## CF2 adsorbed on bare Cu(110), coverage 0.93 per nm², intact
r2SCAN+rVV10 results
shortest C_ads–Cu_surf bond distance: 1.97 Å
largest change in C–F bond distance upon adsorption: 0.033 Å